crystal, space group, case, functional, remark, result
sapphire (Al2O3), -, "C replacing Al adjacent to La replacing Al, charge +2, spin 1/2, about C1 symmetry, nucleus: O with 3 Al at 1.79 to 1.98 Å, 2.08 Å from the atom with the most spin", r²SCAN on HSE06 geometries, "the sign means little, as η is near 1", ¹⁷O quadrupolar coupling constant C_Q 6.64 MHz
molecular solid Cr(C4H6)(CO)4 (C4H6 SMILES: C=CC=C), -, "molecular crystal, space group P-1, 2 formula units per primitive cell", PBE0-D4//rev-vdW-DF2, "the same calculation in rev-vdW-DF2 missed its lab check on differences between like compounds; melting and decomposition are ignored; this method overstates metal-organics' vapor pressures, on average over tenfold", base-10 logarithm of the vapor pressure in Pa at -25 °C -0.2; base-10 logarithm of the vapor pressure in Pa at 25 °C 2.4; base-10 logarithm of the vapor pressure in Pa at 75 °C 4.3; T_sub at a vapor pressure of 1 Torr 291 K
amorphous oxide of In and Zn in the atomic ratio 2:1, -, "O atom (bonded to 2 In and 2 Zn at 1.96 to 2.58 Å), defect-free, quenched sample 8", HSE06 on r²SCAN geometries, such values missed their lab check; a learned potential made the glass, nuclear quadrupole coupling constant C_Q of ¹⁷O 2.90 MHz
amorphous In-Ga-Zn oxide (In:Ga:Zn = 1:2:1), -, "O atom (neighbours Ga at 1.83 Å (which has 4 O), Ga at 1.85 Å (5 O), Zn at 1.97 Å (4 O), Ga at 2.31 Å (4 O); 3.03 Å from the defect) at an O vacancy (charge 0; the missing O was bonded to 1 In and 2 Ga; nearest metals Ga at 1.5 Å, Ga at 1.6 Å, In at 2.3 Å, Zn at 2.9 Å and Zn at 2.9 Å), 1 eV broadening, energy scale calibrated to ZnO's measured peak", r²SCAN with half a core hole, not checked against measurements; a learned potential made the glass, O K-edge XAS peak cross-section (1st of 3 peaks) 1.13 Mb; maximum cross-section σ_max of O K-edge absorption peak 2 of 3 1.00 Mb; O K-edge XANES peak cross-section (peak 3 of 3) 0.69 Mb
the reaction cyclo[C(CH3)N(CH3)SiHN(CH3)]* → cyclo[C(CH3)N(CH3)SiN(CH3)]* + H* on Ni/Si-terminated NiSi(010) (axes b < a < c), -, -, harmonic transition-state theory on r²SCAN+rVV10//rev-vdW-DF2, the same calculation in rev-vdW-DF2 missed its lab check on barriers, "log₁₀ of the forward rate constant k_f (s⁻¹) at 200 °C 3.9; log₁₀ of the forward rate constant k_f (s⁻¹) at 300 °C 5.6; log₁₀ of the forward rate constant k_f (s⁻¹) at 400 °C 6.7; common logarithm of the rate constant of the back reaction in s⁻¹ per site, at 300 °C and unit coverages 6.1"
amorphous oxide of Ga and Zn in the atomic ratio 1:1, -, "36 Ga atoms, defect-free, quenched sample 4", HSE06 on r²SCAN geometries, such values missed their lab check; a learned potential made the glass, average magnitude of the ⁷¹Ga quadrupole coupling constant C_Q over all Ga atoms 16.5 MHz; ⁷¹Ga QCC C_Q (mean magnitude over the 28 atoms with oxygen coordination number 4) 16.9 MHz; ⁷¹Ga QCC C_Q (mean magnitude over the 8 atoms with oxygen coordination number 5) 15.0 MHz
vapor-phase conversion of CoCl2 and N2O to CoOCl2 and N2 via oxygen transfer, -, -, transition-state theory with Eckart tunneling on r²SCAN-D4//ωB97X-D3(BJ), the same calculation in ωB97M-V missed its lab check on rates; a far lower saddle may exist, log10(k_∞/cm³ molecule⁻¹ s⁻¹) at 100 °C -23.2; log10(k_∞/cm³ molecule⁻¹ s⁻¹) at 200 °C -20.8; log10(k_∞/cm³ molecule⁻¹ s⁻¹) at 300 °C -19.1; log10(k_∞/cm³ molecule⁻¹ s⁻¹) at 400 °C -17.9
wurtzite AlN, "P63mc, #186", "Zn replacing Al adjacent to a vacancy on the N sublattice, net spin 0 μB at charge 0 and 1 μB at charge -1", DD-r²SCAN, such values missed their lab check, "photon energy of vertical emission on electron capture at charge 0, if radiative 0.37 eV; vertical photoionisation energy for electron release from charge state -1 2.20 eV; vertical emission energy for recombination of a valence band hole with the defect in charge state -1 4.45 eV; vertical hole photoionization energy of the defect in charge state 0 6.28 eV"
the transition state of the gas-phase protolysis NbF3I2 + HI → NbF2I3 + HF, -, singlet path, ωB97X-D3(BJ), -, length of the developing hydrogen–fluorine bond 1.28 angstrom; Mayer's bond order for the nascent hydrogen-fluorine bond 0.29
RuSi, "Pm-3m, #221", "in compression along [111], other stresses relaxed", DFT (r2SCAN), past the first instability in r2SCAN, dilatation ΔV/V_0 at an applied compressive strain of 12% -4.1 %; dilatation ΔV/V_0 at an applied compressive strain of 14% -5.0 %; dilatation ΔV/V_0 at an applied compressive strain of 16% -6.0 %; dilatation ΔV/V_0 at an applied compressive strain of 18% -7.0 %; dilatation ΔV/V_0 at an applied compressive strain of 20% -7.9 %; dilatation ΔV/V_0 at an applied compressive strain of 22% -8.8 %
Rh(111) (clean surface), -, "ordered monolayer of the thiol C11H24OS (R-SH → RS* + ½ H2, R = 11-hydroxyundecyl), 5.36 molecules per nm², 1 per cell", rev-vdW-DF2, this kind of calculation missed its lab check; such tilts were far too large, tail tilt angle θ from the surface normal 2 deg
diffusion of the pair of substitutional P and a vacancy on Si sites along the (103)[010] symmetric tilt grain boundary in C11b MoSi2, -, -, RPBE, not checked against measurements, defect formation energy at the boundary minus that of the same defect in bulk MoSi2 -1.32 eV
P21/c HfO2 with 6.25% of the cations replaced by Si and 6.25% by Sn, -, "stress-free, one quasi-random Hf28Si2Sn2O64 cell", r²SCAN+rVV10, -, average QTAIM atomic charge of Si 3.28 e; average QTAIM atomic charge of Hf 2.72 e; average QTAIM atomic charge of Sn 2.62 e; average QTAIM atomic charge of O -1.38 e
amorphous In-Ga-Zn oxide (In:Ga:Zn = 5:1:6), -, "O atom (bonded to 2 In, 1 Ga and 1 Zn; 3.94 Å from the defect) at an O vacancy with one H 2.7 Å away (charge -1; as H on metal; the missing O was bonded to 1 In and 3 Zn; the metals nearest to the vacant site are Zn at 1.6 Å, Zn at 1.8 Å, In at 2.0 Å, Zn at 2.2 Å and Zn at 3.1 Å)", DFT (r2SCAN), "not checked against measurements; a learned potential made the glass; it may ionize in a larger cell; metals trap two of the electrons, and in HSE06 such forms are almost never as stable as charge +1; without the cell's charged background, about 0.2 eV higher per unit of positive charge; with the core hole its sign may differ", "ΔE_B(O 1s, initial state) with respect to the pristine-film O average 0.07 eV; change in the atom's initial-state O 1s binding energy on introducing the defect -0.01 eV"
monoclinic HfO2, "P21/c, #14", "vacancy on the Hf sublattice adjacent to a vacancy on the O sublattice, on the O site with 3 Hf neighbours at a mean 2.08 Å, net spin 1 μB at charge -1 and 0 μB at charge -2", DFT (r2SCAN), "one charge is never the lowest (negative U); from an extrapolated curve; such barriers missed their lab check, and real ones can be far lower", "non-radiative electron-capture barrier by Marcus theory, starting from charge state -1 1.33 eV"
V2AlC, "P63/mmc, #194", "vacancy-assisted In migration, on Al's site, paired with a vacancy of Al", PBEsol on r²SCAN geometries, the same calculation in r2SCAN missed its lab check, activation energy of diffusion at a fixed vacancy concentration 0.61 eV
Cl on O's site in amorphous In-Ga oxide (In:Ga = 2:1), -, "at an O site originally bonded to Ga at 1.87 Å, Ga at 1.89 Å, In at 2.41 Å, In at 2.47 Å, Fermi level at the conduction band minimum, against ½Cl2 and ½O2", HSE06 (relaxed in HSE06), a learned potential made the glass; not checked against measurements; one site in one model; includes a lasting rearrangement of the glass, energy of formation for charge state +1 1.92 eV
4H-SiC, -, "Cl replacing C adjacent to P replacing Si, 4H polytype, charge +1, spin 1/2, on the hexagonal site of C and the hexagonal site of Si, about Cs symmetry, nucleus: Si with 4 C at 1.88 to 1.90 Å, 2.65 Å from the atom with the most spin, mean of 2 alike", DD-PBE0 on HSE06 geometries, the isotropic part lacks core polarization, A_iso(²⁹Si) -25.8 MHz; axial spin-dipolar term b of the ²⁹Si A-tensor (A∥ = a_iso + 2b) -1.20 MHz
reaction Si2H6* → 2 SiH3* on Si-terminated tetragonal WSi2(112) precovered with 4.8 CH3 per nm², -, 1.24 nm² cell, r²SCAN+rVV10//rev-vdW-DF2, "the same calculation in rev-vdW-DF2 missed its lab check on clean surfaces' barriers; the barrier may be too high, as the path starts above the reactants' lowest state; the layer rearranges into a higher form than its reference, and a lower one may exist", "activation barrier relative to the adsorbed reactant 1.87 eV; reverse activation barrier from the separately adsorbed products 2.09 eV; transition-state energy referenced to the vapour-phase reactant 1.62 eV; ΔE_a,app (covered − clean), with gas-phase reference states 1.51 eV"
cation-codoped polar orthorhombic HfO2 containing Y (12.5% of cation sites) and Mo (6.25% of cation sites), -, "stress-free, one quasi-random Hf26Y4Mo2O64 cell, uniform polarization reversal with the polar and spacer layers swapping roles", r²SCAN+rVV10, another path to the same state is lower, V_TS per cation 35.95 Å^3; computed bandgap energy (at the transition state) 2.37 eV
amorphous Ga2O3, -, "Ga atom (with a share of the trapped electrons; neighbours O at 1.94, 1.96, 2.02 and 2.02 Å; nearest metal Ga at 2.42 Å; 3.49 Å from the defect) at an O vacancy holding one H (charge -1; as H on metal; the missing O was bonded to 3 Ga; nearest metals Ga at 1.9 Å, Ga at 2.0 Å, Ga at 2.2 Å, Ga at 3.0 Å and Ga at 3.2 Å)", LAK on r²SCAN geometries, such values missed their lab check; a learned potential made the glass; metals trap two of the electrons, ⁷¹Ga NMR quadrupolar coupling parameter C_Q -17.0 MHz; quadrupolar asymmetry parameter η_Q 0.39
low-density amorphous InGaZnO4 (5.24 g/cm³), -, "O atom (neighbours Zn at 2.02 Å (which has 4 O), In at 2.07 Å (6 O), Zn at 2.14 Å (5 O), In at 2.18 Å (4 O); 5.28 Å from the defect) at an O vacancy holding one H (charge 0; as H on metal; the missing O was bonded to 2 Ga and 1 Zn; nearest metals Ga at 1.7 Å, Zn at 2.0 Å, Ga at 2.3 Å, Zn at 3.0 Å and Zn at 3.4 Å)", LAK on r²SCAN geometries, a learned potential made the glass; it may ionize in a larger cell; this form is never the stable one in HSE06, s-like net spin within the atom's PAW radius 0.007 electrons; p-electron spin moment of the atom within its PAW sphere 0.075 electrons
"thermal ALD of TiSi2 on Si/Ti-terminated C54-TiSi2(131) (axes a < b < c) from Ti(CH3)2Cp2, then SiH4", -, "doses: 10 Pa for 2 s then 100 Pa for 10 s, with 5 s purges", a mean-field microkinetic model on optB88-vdW//rev-vdW-DF2 (worse than guessing on published processes), "this model missed its lab check; the model has no sink for the precursor's carbon, so any that stays limits growth; saturation is unsure, as dense layers rebuild the surface; no growth of TiSi2, with solid SiC favoured; that may be false, as this functional puts deposition too far uphill", net areal density of Si atoms added per cycle at 200 °C 0.00 atoms/nm²; net areal density of Ti atoms added per cycle at 200 °C 0.00 atoms/nm²; net areal density of Si atoms added per cycle at 300 °C 0.00 atoms/nm²; net areal density of Ti atoms added per cycle at 300 °C 0.00 atoms/nm²
a 2-atom Zn cluster on monolayer 1T-SnS2, -, "lowest form found, unreacted with the surface", rev-vdW-DF2, the same calculation in r2SCAN+rVV10 missed its lab check; a cluster changed between flat and heaped in this method; the flat form isn't level, energy per atom relative to the bulk metal 0.49 eV; binding energy per atom relative to free atoms (positive = bound) 0.62 eV